We ran r²SCAN on triclinic AgBiP2S6 in P-1, #2 (remark: it relaxed far from the starting structure) and found that its ΔHf is -0.3 eV/atom. In experiments on CrSi2 (P6222), the formation enthalpy is -24 kcal/mol (C40). When hexagonal CrSi2 is calculated with BEEF-vdW, the ΔHf is -0.3 eV/atom.